TiVP2 (space group No. 164) by r²SCAN → bare intraband plasma frequency ħω_p 2.64 eV, lowest plasmon energy 20.07 eV, opaque-surface solar absorptance α_sol 49 %, daylight transmittance of a 10 nm film 29 %, absorptive part ε2 of the interband dielectric function averaged from 800 to 2500 nm 33
ordered Hg0.5Zn0.5NiF4 (space group No. 65) by r²SCAN+U → ΔHf -2.17 eV/atom
La3Rh4Zn4 (space group No. 71) by r²SCAN → shear modulus μ 21.7 GPa, elastic modulus 60.6 GPa, Poisson ratio 0.40, D_calc 8.43 g/cm3, bulk modulus under hydrostatic loading 99.6 GPa, AU 2.4
Co2Rh3Pt4 (space group No. 12) by r²SCAN → Co 3d contribution to N(EF) in states per eV per Co atom 0.88, Rh 4d contribution to N(EF) in states per eV per Rh atom 1.06, Pt 5d contribution to N(EF) in states per eV per Pt atom 0.62
FeZr6Br14 (space group Cmce) by r²SCAN+rVV10 → volume per atom 29.3 Å^3/atom
WAl4 (space group No. 8) by r²SCAN → stiffness matrix element C11 278 GPa, stiffness matrix element C12 67.5 GPa, stiffness matrix element C13 48.4 GPa, stiffness matrix element C22 252 GPa, stiffness matrix element C23 59.5 GPa, stiffness matrix element C33 258 GPa
Cu6NbWTe8 (space group No. 115) by r²SCAN+rVV10 → μ0M 0.026 T, spin polarization at EF 69 %
Li6BeZrF12 (space group No. 141) by r²SCAN → energy separation between the two highest valence bands 0.00 eV
Fe2Ti3Sn(PO4)6 (space group P1) by r²SCAN+U → effective density of states for holes at T = 300 K 1e+21 cm⁻³, E(VB) − E(VB−1) in the spin channel of the valence-band maximum 0.02 eV, ΔE to VB top of opposite spin 2.67 eV
Ba4SrInGa5 (space group No. 187) by r²SCAN → Ba 5d contribution to N(EF) in states per eV per Ba atom 0.40, Sr 4d contribution to N(EF) in states per eV per Sr atom 0.45, In 5s contribution to N(EF) in states per eV per In atom 0.014, In 5p contribution to N(EF) in states per eV per In atom 0.75, Ga 4s contribution to N(EF) in states per eV per Ga atom 0.016, Ga 4p contribution to N(EF) in states per eV per Ga atom 0.36
MgMnSe2 (space group No. 115) by GW (G0W0 from r²SCAN) → calculated Eg (direct) 3.90 eV, bandgap calculated with spin–orbit coupling (SOC) 3.79 eV, quasiparticle residue at the top of the valence band 0.75, quasiparticle renormalization factor Z at the CBM 0.80
BaMg2Ga2 (space group I4/mmm) by r²SCAN → Im ε_inter at ħω = 0.5 eV 23, Im ε_inter at ħω = 0.75 eV 16, Im ε_inter at ħω = 1 eV 18, Im ε_inter at ħω = 1.25 eV 18, Im ε_inter at ħω = 1.5 eV 18, Im ε_inter at ħω = 2 eV 17
ScZn8 (space group No. 139) by r²SCAN → N(EF) 0.31 per eV per atom
Y2MnAl3 (space group R-3m) by r²SCAN → real relative permittivity (n² − k²) at 633 nm -4.4, ε2 at 633 nm 19
SrAcVO4 (space group No. 107) by r²SCAN+U → m* of holes parallel to the (001) plane 26 m_e, hole eff. mass (c direction) 5.0 m_e
SrRuAl4 (space group No. 51) by r²SCAN → Sr 4d contribution to N(EF) in states per eV per Sr atom 0.38, Ru 4d contribution to N(EF) in states per eV per Ru atom 0.68, Al 3p contribution to N(EF) in states per eV per Al atom 0.38